Relaxed structures from a DFT study of interstitial Ru at the 90° Shockley partial in Si (Fd-3m)

They can include metastable forms and reference structures, such as a clean host or a free molecule. Learned potentials proposed many of the starting structures, and made any amorphous part.

The defect in the dipole's cell (RuSi576, charge -2), relaxed in r2SCAN:
577
Lattice="18.8602 -18.9094 0.0129 21.0645 18.9094 -0.0214 0 0 15.3992" pbc="T T T"
Si 19.643 -16.15 0.024
Si 21.831 -15.352 0.022
Si 15.084 -12.993 0.013
Si 21.737 -12.995 0.015
Si 17.299 -12.194 0.019
Si 23.92 -12.168 0.012
Si 10.539 -9.841 0.012
Si 17.265 -9.832 0.014
Si 23.889 -9.829 0.007
Si 19.488 -9.048 0.012
Si 19.516 -6.689 0.011
Si 28.311 -5.969 0.016
Si 8.26 -5.878 0.011
Si 15.067 -5.896 0.006
Si 21.741 -5.899 0.006
Si 28.326 -3.637 0.017
Si 8.187 -3.506 0
Si 15.167 -3.533 0.004
Si 21.845 -3.541 0.005
Si 3.68 -2.757 0.023
Si 17.437 -2.757 0.003
Si 17.745 -0.41 0.011
Si 36.711 -0.432 -0.008
Si 1.087 0.396 0.034
Si 20.269 2.746 0.004
Si 34.083 2.746 0.01
Si 7.347 2.791 0.003
Si 13.755 2.89 0.016
Si 22.515 3.545 0.004
Si 15.965 3.6 0.006
Si 29.359 5.831 0.024
Si 16.024 5.935 0.008
Si 22.626 5.902 0.003
Si 18.234 6.707 0.002
Si 24.868 6.679 0.007
Si 24.898 9.046 0.004
Si 18.252 9.054 0.005
Si 13.851 9.821 0.021
Si 20.461 9.846 -0.001
Si 27.132 9.831 0.016
Si 20.424 12.2 -0.003
Si 27.105 12.206 0.003
Si 16.019 12.937 -0.012
Si 22.632 12.995 -0.002
Si 22.536 15.354 -0.003
Si 18.105 16.12 0.001
Si 30.523 -2.925 0.121
Si 3.352 -0.397 0.083
Si 7.636 0.428 0.073
Si 29.313 3.431 0.05
Si 13.823 12.152 0.05
Si 13.357 0.607 0.262
Si 31.011 -0.685 0.543
Si 11.144 0.614 1.255
Si 33.155 -0.761 1.513
Si 11.722 -3.427 1.807
Si 10.587 2.866 1.759
Si 18.424 -12.991 1.942
Si 25.025 -12.963 1.923
Si 13.917 -12.244 1.941
Si 20.629 -12.2 1.938
Si 13.896 -9.857 1.932
Si 20.594 -9.843 1.934
Si 27.182 -9.826 1.905
Si 16.134 -9.056 1.941
Si 29.401 -9.107 1.924
Si 9.427 -9.03 1.947
Si 22.801 -9.044 1.934
Si 29.388 -6.791 1.929
Si 16.166 -6.684 1.941
Si 22.825 -6.693 1.931
Si 9.433 -6.631 1.933
Si 18.41 -5.904 1.936
Si 25.039 -5.913 1.923
Si 11.685 -5.824 1.871
Si 25.124 -3.561 1.924
Si 18.515 -3.543 1.938
Si 33.73 -2.944 1.947
Si 27.338 -2.792 1.949
Si 14.057 -2.704 1.908
Si 20.762 -2.749 1.927
Si 21.048 -0.399 1.91
Si 27.6 -0.434 1.878
Si 23.316 0.392 1.859
Si 37.716 0.405 1.924
Ru 33.408 1.474 1.882
Si 23.623 2.74 1.918
Si 4.081 2.76 1.937
Si 16.979 2.751 1.935
Si 19.203 3.545 1.932
Si 25.912 3.489 1.916
Si 6.232 3.605 1.907
Si 12.722 3.726 1.921
Si 19.306 5.899 1.928
Si 25.992 5.866 1.921
Si 32.713 5.906 1.919
Si 12.742 6.033 1.929
Si 14.958 6.735 1.933
Si 21.529 6.697 1.928
Si 8.343 6.762 1.861
Si 28.268 9.031 1.94
Si 14.957 9.063 1.942
Si 21.561 9.056 1.928
Si 17.156 9.846 1.93
Si 23.785 9.846 1.927
Si 17.117 12.19 1.929
Si 23.757 12.211 1.926
Si 19.314 12.979 1.925
Si 25.981 13.01 1.929
Si 19.216 15.325 1.921
Si 21.397 16.145 1.92
Si 21.084 18.506 1.929
Si 16.316 -16.146 1.952
Si 18.519 -15.351 1.95
Si 31.579 -6.027 2.012
Si 4.835 -3.533 1.952
Si 7.059 -2.704 1.959
Si 14.539 -0.378 2.008
Si 4.483 0.413 2.004
Si 16.754 0.398 1.959
Si 30.325 2.64 2.047
Si 28.25 6.632 1.962
Si 31.542 -3.707 2.066
Si 6.796 -0.338 2.109
Si 32.547 3.581 2.064
Si 29.811 0.315 2.285
Si 11.243 -0.344 3.463
Si 34.39 0.388 3.729
Si 9.477 3.681 3.695
Si 26.087 -9.071 3.837
Si 26.087 -6.743 3.847
Si 12.792 -6.632 3.826
Si 28.302 -6.042 3.85
Si 21.838 -3.548 3.85
Si 24.062 -2.758 3.845
Si 10.662 -2.649 3.755
Si 24.287 -0.405 3.821
Si 36.625 -0.424 3.816
Si 26.501 0.365 3.771
Si 13.697 2.779 3.826
Si 22.527 3.541 3.844
Si 22.635 5.903 3.847
Si 9.455 6.006 3.763
Si 24.88 6.684 3.844
Si 24.914 9.059 3.847
Si 27.148 12.254 3.85
Si 22.622 12.986 3.849
Si 22.519 15.343 3.846
Si 18.122 16.136 3.846
Si 19.652 -16.145 3.874
Si 21.837 -15.343 3.873
Si 15.084 -12.997 3.866
Si 21.736 -12.992 3.864
Si 17.299 -12.199 3.864
Si 23.928 -12.195 3.858
Si 23.888 -9.851 3.855
Si 10.539 -9.846 3.876
Si 17.268 -9.839 3.861
Si 19.489 -9.053 3.859
Si 12.775 -9.028 3.85
Si 19.518 -6.696 3.856
Si 15.051 -5.87 3.864
Si 21.739 -5.901 3.854
Si 8.322 -5.799 3.867
Si 28.322 -3.734 3.855
Si 34.822 -3.609 3.902
Si 15.127 -3.496 3.869
Si 8.312 -3.385 3.857
Si 3.656 -2.766 3.869
Si 17.417 -2.744 3.865
Si 3.338 -0.405 3.875
Si 17.729 -0.398 3.92
Si 1.107 0.404 3.853
Si 13.44 0.422 3.899
Si 19.995 0.396 3.869
Si 20.281 2.746 3.854
Si 26.959 2.695 3.89
Si 34.04 2.739 3.874
Si 7.303 2.892 3.858
Si 15.914 3.55 3.856
Si 36.235 3.554 3.859
Si 29.355 5.814 3.913
Si 16.002 5.902 3.857
Si 18.217 6.686 3.852
Si 31.597 6.668 3.872
Si 11.649 6.769 3.85
Si 18.242 9.036 3.851
Si 11.641 9.089 3.856
Si 13.859 9.815 3.875
Si 20.451 9.835 3.854
Si 27.152 9.862 3.857
Si 13.84 12.138 3.903
Si 20.416 12.189 3.852
Si 16.021 12.957 3.865
Si 30.459 -2.877 4.01
Si 29.282 3.411 3.991
Si 7.71 0.602 4.126
Si 29.915 -0.621 4.504
Si 9.915 0.606 5.124
Si 27.699 -0.614 5.51
Si 10.456 2.85 5.627
Si 11.712 -3.435 5.74
Si 33.452 -0.405 5.692
Si 37.73 0.402 5.73
Si 8.361 6.748 5.713
Si 16.324 -16.148 5.796
Si 18.526 -15.355 5.806
Si 18.418 -12.996 5.793
Si 25.027 -12.944 5.796
Si 13.939 -12.206 5.785
Si 20.625 -12.205 5.791
Si 13.912 -9.832 5.774
Si 20.587 -9.85 5.787
Si 27.196 -9.828 5.757
Si 22.794 -9.057 5.779
Si 29.402 -9.065 5.791
Si 9.424 -9.032 5.8
Si 16.147 -9.049 5.783
Si 16.176 -6.683 5.779
Si 22.812 -6.711 5.78
Si 29.397 -6.742 5.797
Si 9.431 -6.637 5.792
Si 31.602 -5.999 5.837
Si 18.418 -5.907 5.781
Si 25.022 -5.94 5.772
Si 11.68 -5.831 5.765
Si 25.082 -3.604 5.773
Si 4.82 -3.55 5.785
Si 18.525 -3.55 5.778
Si 27.293 -2.895 5.76
Si 20.77 -2.751 5.777
Si 33.703 -2.776 5.794
Si 7.029 -2.706 5.774
Si 14.018 -2.698 5.818
Si 21.06 -0.404 5.788
Si 4.323 0.409 5.827
Si 16.596 0.404 5.843
Si 23.293 0.405 5.768
Si 16.967 2.745 5.783
Si 4.086 2.774 5.786
Si 23.594 2.753 5.785
Si 19.199 3.538 5.776
Si 25.858 3.529 5.789
Si 32.858 3.517 5.78
Si 6.243 3.63 5.802
Si 12.67 3.579 5.753
Si 12.711 5.924 5.76
Si 19.305 5.896 5.776
Si 25.975 5.894 5.78
Si 32.78 5.887 5.78
Si 14.924 6.691 5.782
Si 21.531 6.687 5.774
Si 28.231 6.664 5.807
Si 14.941 9.031 5.796
Si 21.561 9.047 5.776
Si 28.259 9.05 5.789
Si 17.149 9.814 5.778
Si 23.785 9.835 5.774
Si 17.121 12.155 5.776
Si 23.752 12.199 5.772
Si 19.309 12.982 5.778
Si 25.973 12.995 5.773
Si 19.218 15.337 5.775
Si 21.405 16.147 5.775
Si 21.123 18.513 5.763
Si 31.581 -3.676 5.885
Si 6.531 -0.371 5.886
Si 14.275 -0.338 5.945
Si 30.636 2.677 5.877
Si 31.253 0.371 6.141
Si 9.82 -0.372 7.311
Si 26.768 0.332 7.523
Si 10.412 -2.68 7.598
Si 24.447 -0.408 7.632
Si 34.514 0.373 7.615
Si 9.475 3.675 7.586
Si 9.448 5.998 7.639
Si 19.657 -16.146 7.729
Si 21.842 -15.346 7.726
Si 15.071 -12.999 7.716
Si 21.743 -12.989 7.716
Si 17.292 -12.204 7.718
Si 23.927 -12.159 7.712
Si 10.546 -9.859 7.722
Si 17.259 -9.839 7.714
Si 23.899 -9.818 7.707
Si 12.782 -9.052 7.7
Si 19.484 -9.052 7.711
Si 26.107 -9.036 7.683
Si 12.812 -6.668 7.677
Si 19.513 -6.693 7.71
Si 26.125 -6.696 7.696
Si 8.258 -5.875 7.714
Si 15.065 -5.898 7.706
Si 21.74 -5.9 7.706
Si 28.338 -5.93 7.717
Si 28.381 -3.584 7.721
Si 34.804 -3.631 7.689
Si 8.187 -3.504 7.702
Si 15.166 -3.534 7.704
Si 21.844 -3.542 7.705
Si 3.681 -2.757 7.725
Si 17.435 -2.757 7.703
Si 24.077 -2.75 7.694
Si 17.743 -0.411 7.712
Si 36.727 -0.405 7.673
Si 1.099 0.4 7.746
Si 19.976 0.399 7.693
Si 20.265 2.746 7.707
Si 27.026 2.693 7.664
Si 34.011 2.708 7.718
Si 7.35 2.792 7.701
Si 13.754 2.889 7.715
Si 29.338 3.43 7.74
Si 22.51 3.545 7.709
Si 36.226 3.545 7.706
Si 15.964 3.599 7.705
Si 29.365 5.829 7.719
Si 16.024 5.934 7.706
Si 22.625 5.902 7.704
Si 11.653 6.738 7.68
Si 18.234 6.706 7.702
Si 24.867 6.68 7.708
Si 31.609 6.652 7.702
Si 24.897 9.047 7.705
Si 11.647 9.06 7.687
Si 18.253 9.052 7.705
Si 13.853 9.824 7.721
Si 20.461 9.846 7.701
Si 27.131 9.83 7.716
Si 20.423 12.201 7.702
Si 27.105 12.206 7.704
Si 16.022 12.943 7.691
Si 22.632 12.994 7.699
Si 22.536 15.353 7.699
Si 18.102 16.137 7.693
Si 30.597 -2.852 7.842
Si 3.359 -0.396 7.791
Si 7.636 0.429 7.774
Si 13.827 12.157 7.751
Si 13.357 0.607 7.961
Si 31.143 -0.606 8.333
Si 11.144 0.614 8.955
Si 33.337 -0.598 9.374
Si 11.722 -3.426 9.507
Si 10.588 2.865 9.459
Si 16.323 -16.146 9.647
Si 18.527 -15.347 9.649
Si 18.423 -12.99 9.641
Si 25.03 -12.958 9.623
Si 13.896 -12.258 9.641
Si 20.631 -12.198 9.638
Si 13.89 -9.865 9.632
Si 20.595 -9.842 9.633
Si 27.189 -9.819 9.604
Si 16.128 -9.065 9.64
Si 29.407 -9.097 9.622
Si 9.429 -9.033 9.645
Si 22.803 -9.041 9.633
Si 29.4 -6.777 9.627
Si 16.162 -6.689 9.641
Si 22.828 -6.691 9.629
Si 9.434 -6.631 9.632
Si 18.406 -5.908 9.636
Si 25.044 -5.907 9.621
Si 11.685 -5.823 9.571
Si 25.132 -3.555 9.621
Si 18.512 -3.546 9.637
Si 33.745 -2.891 9.633
Si 20.759 -2.75 9.626
Si 27.349 -2.784 9.647
Si 14.056 -2.704 9.608
Si 21.047 -0.401 9.61
Si 27.601 -0.424 9.568
Si 23.315 0.392 9.558
Si 37.707 0.401 9.629
Si 23.627 2.739 9.617
Si 4.093 2.762 9.636
Si 16.976 2.751 9.636
Si 32.739 3.384 9.643
Si 19.199 3.544 9.633
Si 25.919 3.489 9.615
Si 6.242 3.609 9.606
Si 12.723 3.726 9.62
Si 32.719 5.801 9.623
Si 19.306 5.898 9.629
Si 25.994 5.866 9.621
Si 12.743 6.033 9.628
Si 14.958 6.734 9.631
Si 21.529 6.696 9.628
Si 8.348 6.768 9.56
Si 28.269 9.029 9.639
Si 14.958 9.061 9.641
Si 21.56 9.055 9.628
Si 17.157 9.846 9.629
Si 23.784 9.847 9.628
Si 17.117 12.189 9.629
Si 23.757 12.211 9.627
Si 19.308 12.99 9.626
Si 25.98 13.01 9.629
Si 19.204 15.341 9.622
Si 21.392 16.144 9.622
Si 21.082 18.504 9.634
Si 31.593 -6.012 9.713
Si 4.835 -3.534 9.653
Si 7.059 -2.701 9.659
Si 14.538 -0.378 9.708
Si 4.488 0.415 9.709
Si 16.754 0.398 9.66
Si 30.385 2.649 9.731
Si 28.254 6.629 9.659
Si 31.572 -3.687 9.776
Si 6.799 -0.336 9.811
Si 29.801 0.338 9.986
Si 11.243 -0.344 11.163
Si 34.239 0.339 11.404
Si 9.479 3.681 11.395
Si 26.088 -9.07 11.535
Si 12.774 -9.03 11.548
Si 26.088 -6.742 11.545
Si 12.791 -6.633 11.525
Si 28.303 -6.042 11.547
Si 21.837 -3.549 11.546
Si 24.061 -2.757 11.539
Si 10.662 -2.648 11.454
Si 24.292 -0.403 11.519
Si 36.557 -0.412 11.501
Si 26.51 0.369 11.469
Si 13.696 2.779 11.527
Si 22.527 3.539 11.542
Si 36.211 3.527 11.545
Si 22.636 5.902 11.546
Si 9.456 6.005 11.462
Si 24.881 6.684 11.543
Si 11.649 6.768 11.549
Si 18.242 9.035 11.55
Si 24.914 9.059 11.546
Si 20.413 12.192 11.55
Si 27.148 12.253 11.548
Si 22.62 12.986 11.549
Si 22.517 15.342 11.546
Si 18.097 16.147 11.547
Si 19.664 -16.146 11.566
Si 21.846 -15.342 11.568
Si 15.063 -13.015 11.563
Si 21.737 -12.992 11.563
Si 17.286 -12.216 11.564
Si 23.929 -12.194 11.556
Si 10.545 -9.864 11.563
Si 17.259 -9.852 11.56
Si 23.889 -9.851 11.553
Si 19.483 -9.062 11.558
Si 19.514 -6.702 11.555
Si 15.051 -5.872 11.564
Si 21.736 -5.904 11.552
Si 8.321 -5.796 11.564
Si 28.324 -3.734 11.551
Si 34.803 -3.61 11.591
Si 15.127 -3.497 11.569
Si 8.312 -3.384 11.555
Si 3.654 -2.766 11.568
Si 17.416 -2.745 11.564
Si 3.336 -0.405 11.576
Si 17.729 -0.398 11.62
Si 1.102 0.403 11.556
Si 13.44 0.422 11.599
Si 19.996 0.395 11.569
Si 20.28 2.745 11.552
Si 26.99 2.698 11.577
Si 33.981 2.707 11.554
Si 7.306 2.893 11.559
Si 15.912 3.55 11.556
Si 29.359 5.821 11.615
Si 16.001 5.901 11.557
Si 31.607 6.644 11.554
Si 18.217 6.685 11.551
Si 11.641 9.088 11.554
Si 13.86 9.81 11.572
Si 20.449 9.837 11.552
Si 27.152 9.861 11.555
Si 13.84 12.131 11.601
Si 16.017 12.956 11.562
Si 30.46 -2.875 11.707
Si 29.329 3.422 11.686
Si 7.713 0.603 11.826
Si 29.907 -0.617 12.184
Si 9.917 0.606 12.825
Si 27.699 -0.618 13.211
Si 10.455 2.85 13.328
Si 11.713 -3.435 13.439
Si 37.684 0.389 13.431
Si 8.359 6.744 13.412
Si 16.329 -16.155 13.481
Si 18.529 -15.359 13.485
Si 18.415 -12.999 13.491
Si 25.025 -12.946 13.495
Si 13.938 -12.207 13.487
Si 20.622 -12.208 13.489
Si 20.585 -9.852 13.485
Si 13.912 -9.832 13.472
Si 27.192 -9.833 13.456
Si 22.791 -9.06 13.477
Si 29.399 -9.072 13.488
Si 9.425 -9.032 13.485
Si 16.147 -9.049 13.483
Si 29.39 -6.751 13.495
Si 16.176 -6.684 13.478
Si 22.808 -6.713 13.478
Si 9.432 -6.636 13.483
Si 31.598 -6.012 13.531
Si 18.418 -5.907 13.48
Si 25.018 -5.944 13.469
Si 11.68 -5.831 13.463
Si 4.82 -3.551 13.483
Si 25.073 -3.606 13.467
Si 18.526 -3.55 13.477
Si 27.282 -2.902 13.453
Si 20.772 -2.751 13.475
Si 33.689 -2.783 13.494
Si 7.029 -2.706 13.472
Si 14.019 -2.697 13.518
Si 21.064 -0.404 13.487
Si 33.42 -0.417 13.455
Si 4.324 0.408 13.525
Si 16.596 0.405 13.543
Si 23.299 0.404 13.467
Si 16.967 2.745 13.482
Si 4.085 2.772 13.485
Si 23.601 2.752 13.476
Si 19.199 3.538 13.475
Si 25.869 3.527 13.476
Si 32.862 3.524 13.525
Si 6.242 3.628 13.501
Si 12.669 3.579 13.454
Si 12.71 5.924 13.46
Si 19.305 5.896 13.475
Si 25.977 5.893 13.478
Si 32.777 5.892 13.474
Si 14.923 6.691 13.482
Si 21.531 6.687 13.472
Si 28.231 6.666 13.509
Si 14.94 9.03 13.495
Si 21.561 9.047 13.473
Si 28.26 9.051 13.487
Si 17.148 9.813 13.475
Si 23.785 9.834 13.473
Si 17.119 12.154 13.472
Si 23.752 12.199 13.47
Si 19.305 12.984 13.472
Si 25.973 12.994 13.472
Si 19.21 15.34 13.471
Si 21.399 16.146 13.472
Si 21.094 18.509 13.453
Si 31.569 -3.693 13.579
Si 6.532 -0.372 13.584
Si 14.275 -0.338 13.645
Si 30.636 2.683 13.604
Si 31.216 0.366 13.827
Si 9.82 -0.373 15.011
Si 26.772 0.328 15.229
Si 10.412 -2.681 15.297
Si 24.451 -0.41 15.333
Si 34.534 0.404 15.331
Si 9.472 3.673 15.287
Si 9.446 5.996 15.339
Si 26.094 -9.054 15.382
Si 12.782 -9.05 15.399
Si 12.813 -6.667 15.376
Si 26.103 -6.72 15.395
Si 34.802 -3.638 15.387
Si 24.078 -2.751 15.394
Si 19.979 0.399 15.391
Si 27.015 2.692 15.36
Si 36.27 3.556 15.386
Si 11.651 6.736 15.38
Si 31.594 6.679 15.382
Si 11.644 9.058 15.386
